{"compound": "IGZO (ZnInGaO4)", "space_group": "R3m, #160", "system": "chromium on the gallium site, modeled as ordered, 1 x 10^20 defects per cm^3 of charge +1 and 2 unpaired spins, ignoring phonon scattering by free carriers, within the RTA at 300 K", "method": "r²SCAN + T-matrix and Boltzmann transport", "remark": "this method missed its lab check on dopants that give free carriers; the defect's scattering is probably a little low; leaves out scattering by the defect's spin or reorientation; the real, disordered material conducts heat much less well", "ν at 50% cumulative κ_L [THz]": 1.7, "phonon mean free path ℓ at which the normalised accumulated κ is 50% [nm]": 190}
{"compound": "ZB indium monophosphide", "system": "germanium on the phosphorus site, defect charge -1, conc. 1E20 cm-3, temp. 300 K, relaxation-time approx., w/o free-carrier scattering", "method": "r²SCAN + T-matrix and Boltzmann transport", "remark": "this method missed its lab check on dopants that give free carriers; the defect's scattering is probably a little low", "ν at 50% cumulative κ_L [THz]": 1.3, "phonon mean free path ℓ at which the normalised accumulated κ is 50% [nm]": 400}
{"compound": "cubic boron monoarsenide", "system": "phosphorus on the arsenic site, charge state 0, defect concentration 1×10²⁰ cm⁻³, T = 300 K, within the RTA", "method": "HSE06 (partly with r²SCAN force constants) + T-matrix and Boltzmann transport", "remark": "the same calculation in r2SCAN missed its lab check", "ν at 50% cumulative κ_L [THz]": 3.9, "phonon mean free path ℓ at which the normalised accumulated κ is 50% [nm]": 400}
{"compound": "zinc-blende carborundum", "system": "phosphorus on the silicon site, defect charge +1, conc. 1E20 cm-3, temp. 300 K, relaxation-time approx., w/o free-carrier scattering", "method": "PBEsol (partly with r²SCAN force constants) + T-matrix and Boltzmann transport", "remark": "the same calculation in r2SCAN missed its lab check on dopants that give free carriers; the defect's scattering is probably a little low", "ν at 50% cumulative κ_L [THz]": 5.1, "phonon mean free path ℓ at which the normalised accumulated κ is 50% [nm]": 610}
{"compound": "wurtzite beryllium monoxide", "space_group": "P6_3mc, #186", "system": "fluorine interstitial, defect charge -1, conc. 1E20 cm-3, temp. 300 K, relaxation-time approx., w/o free-carrier scattering", "method": "r²SCAN + T-matrix and Boltzmann transport", "remark": "this method missed its lab check on dopants that give free carriers; the defect's scattering is probably a little low", "ν at 50% cumulative κ_L [THz]": 6.7, "phonon mean free path ℓ at which the normalised accumulated κ is 50% [nm]": 50}
{"compound": "diamond-cubic germanium", "space_group": "Fd-3m, #227", "system": "substitutional lithium atom, charge state -1, 2 unpaired electrons, free-carrier scattering neglected, defect concentration 1 × 10²⁰ cm⁻³, T = 300 K, RTA", "method": "PBEsol (partly with r²SCAN force constants) + T-matrix and Boltzmann transport", "remark": "the same calculation in r2SCAN missed its lab check on dopants that give free carriers; leaves out scattering by the defect's spin or reorientation; rough, as its electronic state depends on the k-points; the host's gap nearly or wholly closes in this functional; rough, as an atom is too loosely held to be harmonic", "ν at 50% cumulative κ_L [THz]": 0.78, "phonon mean free path ℓ at which the normalised accumulated κ is 50% [nm]": 590}
{"compound": "carbon (C)", "space_group": "Fd-3m, #227", "system": "substitutional oxygen atom, defect charge +2, conc. 1E20 cm-3, temp. 300 K, relaxation-time approx., w/o free-carrier scattering", "method": "r²SCAN + T-matrix and Boltzmann transport", "remark": "this method missed its lab check on dopants that give free carriers", "ν at 50% cumulative κ_L [THz]": 7.5, "phonon mean free path ℓ at which the normalised accumulated κ is 50% [nm]": 490}
{"compound": "rutile tin(IV) oxide", "space_group": "P4_2/mnm, #136", "system": "germanium on the tin site, charge state 0, defect concentration 1×10²⁰ cm⁻³, T = 300 K, within the RTA", "method": "r²SCAN + T-matrix and Boltzmann transport", "remark": "this method missed its lab check", "ν at 50% cumulative κ_L [THz]": 2.9, "phonon mean free path ℓ at which the normalised accumulated κ is 50% [nm]": 82}
{"compound": "c-diindium trioxide", "system": "germanium on the indium site, S6 site of the In sublattice, net charge +1, 1x10^20 defects per cm^3, RTA solution at 300 K, ignoring scattering by free electrons and holes", "method": "r²SCAN + T-matrix and Boltzmann transport", "remark": "this method missed its lab check on dopants that give free carriers; the defect's scattering is probably a little low", "ν at 50% cumulative κ_L [THz]": 1.5, "phonon mean free path ℓ at which the normalised accumulated κ is 50% [nm]": 120}
{"compound": "rock-salt magnesium monoxide", "system": "boron on the magnesium site, 1E20 defects/cm3 of charge -1, B relaxes away from the ideal site, no phonon scattering by carriers, single-mode RTA, 300 K", "method": "r²SCAN + T-matrix and Boltzmann transport", "remark": "this method missed its lab check on dopants that give free carriers; the defect's scattering is probably a little low", "ν at 50% cumulative κ_L [THz]": 5.9, "phonon mean free path ℓ at which the normalised accumulated κ is 50% [nm]": 23}
{"compound": "wurtzite zinc monoxide", "space_group": "P6_3mc, #186", "system": "oxygen monovacancy (V_O), charge state 0, defect concentration 1×10²⁰ cm⁻³, T = 300 K, within the RTA", "method": "r²SCAN + T-matrix and Boltzmann transport", "remark": "this method missed its lab check; a lower structure may have been missed; this charge state may not be the stable one", "ν at 50% cumulative κ_L [THz]": 1.8, "phonon mean free path ℓ at which the normalised accumulated κ is 50% [nm]": 130}
{"compound": "cubic gallium(III) antimonide", "system": "magnesium on the gallium site, defect charge -1, conc. 1E20 cm-3, temp. 300 K, relaxation-time approx., w/o free-carrier scattering", "method": "r²SCAN + T-matrix and Boltzmann transport", "remark": "this method missed its lab check on dopants that give free carriers; the defect's scattering is probably a little low", "ν at 50% cumulative κ_L [THz]": 1.1, "phonon mean free path ℓ at which the normalised accumulated κ is 50% [nm]": 410}
{"compound": "BN", "space_group": "F-43m", "system": "interstitial O, charge +1, 1 unpaired electron, no free-carrier scattering, 1e20 defects/cm³, 300 K, relaxation-time approximation", "method": "r²SCAN + T-matrix and Boltzmann transport", "remark": "this method missed its lab check on dopants that give free carriers; the defect's scattering is probably a little low; leaves out scattering by the defect's spin or reorientation", "ν at 50% cumulative κ_L [THz]": 6.7, "phonon mean free path ℓ at which the normalised accumulated κ is 50% [nm]": 440}
{"compound": "zinc-blende GeSi", "space_group": "F-43m, #216", "system": "lead on the silicon site, chemically ordered cell with 1 × 10²⁰ neutral defects per cm³, at 300 K within the relaxation time approximation", "method": "PBEsol (partly with r²SCAN force constants) + T-matrix and Boltzmann transport", "remark": "the same calculation in r2SCAN missed its lab check; the real, disordered material conducts heat much less well", "ν at 50% cumulative κ_L [THz]": 2.3, "phonon mean free path ℓ at which the normalised accumulated κ is 50% [nm]": 110}
{"compound": "zinc-blende gallium monoarsenide", "space_group": "F-43m, #216", "system": "iron on the gallium site, neutral defect with 5 unpaired electrons, concentration 1 × 10²⁰ cm⁻³, T = 300 K, RTA", "method": "HSE06 (partly with r²SCAN force constants) + T-matrix and Boltzmann transport", "remark": "the same calculation in r2SCAN missed its lab check; leaves out scattering by the defect's spin or reorientation; the change in the bonds probably reaches beyond the atoms calculated", "ν at 50% cumulative κ_L [THz]": 1.7, "phonon mean free path ℓ at which the normalised accumulated κ is 50% [nm]": 180}
{"compound": "wurtzite gallium mononitride", "space_group": "P6_3mc, #186", "system": "aluminum interstitial, defect charge +3, conc. 1E20 cm-3, temp. 300 K, relaxation-time approx., w/o free-carrier scattering", "method": "PBEsol (partly with r²SCAN force constants) + T-matrix and Boltzmann transport", "remark": "the same calculation in r2SCAN missed its lab check on dopants that give free carriers; the defect's scattering is probably a little low", "ν at 50% cumulative κ_L [THz]": 1.5, "phonon mean free path ℓ at which the normalised accumulated κ is 50% [nm]": 1100}
{"compound": "β-trisilicon tetranitride", "system": "arsenic interstitial, charge state +2, 1 unpaired electron, free-carrier scattering neglected, defect concentration 1 × 10²⁰ cm⁻³, T = 300 K, RTA", "method": "HSE06 (partly with r²SCAN force constants) + T-matrix and Boltzmann transport", "remark": "the same calculation in r2SCAN missed its lab check on dopants that give free carriers; the defect's scattering is probably a little low; leaves out scattering by the defect's spin or reorientation; this method makes the pure crystal's conductivity far too high; rough, as an atom is too loosely held to be harmonic", "ν at 50% cumulative κ_L [THz]": 4.5, "phonon mean free path ℓ at which the normalised accumulated κ is 50% [nm]": 230}
{"compound": "zinc-blende indium monoarsenide", "space_group": "F-43m, #216", "system": "calcium on the indium site, defect charge -1, conc. 1E20 cm-3, temp. 300 K, relaxation-time approx., w/o free-carrier scattering", "method": "PBEsol (partly with r²SCAN force constants) + T-matrix and Boltzmann transport", "remark": "the same calculation in r2SCAN missed its lab check on dopants that give free carriers; the defect's scattering is probably a little low; the host's gap nearly or wholly closes in this functional", "ν at 50% cumulative κ_L [THz]": 0.79, "phonon mean free path ℓ at which the normalised accumulated κ is 50% [nm]": 150}
{"compound": "elemental silicon-I", "system": "substitutional tellurium atom, charge state +1, 1 unpaired electron, free-carrier scattering neglected, defect concentration 1 × 10²⁰ cm⁻³, T = 300 K, RTA", "method": "r²SCAN + T-matrix and Boltzmann transport", "remark": "this method missed its lab check on dopants that give free carriers; leaves out scattering by the defect's spin or reorientation; sensitive to a small gap between the defect's levels", "ν at 50% cumulative κ_L [THz]": 1.5, "phonon mean free path ℓ at which the normalised accumulated κ is 50% [nm]": 720}
{"compound": "B3 aluminium arsenide", "system": "germanium on the aluminum site, defect charge +1, conc. 1E20 cm-3, temp. 300 K, relaxation-time approx., w/o free-carrier scattering", "method": "PBEsol (partly with r²SCAN force constants) + T-matrix and Boltzmann transport", "remark": "the same calculation in r2SCAN missed its lab check on dopants that give free carriers; the defect's scattering is probably a little low", "ν at 50% cumulative κ_L [THz]": 1.7, "phonon mean free path ℓ at which the normalised accumulated κ is 50% [nm]": 310}
{"compound": "wurtzite aluminium nitride", "system": "RTA, 300 K", "method": "PBEsol (partly with r²SCAN force constants) + Boltzmann transport (3- and 4-phonon and isotope scattering)", "ν at 10% cumulative κ_L [THz]": 1.6, "ν at 50% cumulative κ_L [THz]": 5.2, "ν at 90% cumulative κ_L [THz]": 10}
{"compound": "α-aluminum(III) oxide", "space_group": "R-3c, #167", "system": "niobium on the aluminum site, defect charge +2, conc. 1E20 cm-3, temp. 300 K, relaxation-time approx., w/o free-carrier scattering", "method": "PBEsol (partly with r²SCAN force constants) + T-matrix and Boltzmann transport", "remark": "the same calculation in r2SCAN missed its lab check on dopants that give free carriers; the defect's scattering is probably a little low; may not be converged in the phonon mesh", "ν at 50% cumulative κ_L [THz]": 4.3, "phonon mean free path ℓ at which the normalised accumulated κ is 50% [nm]": 41}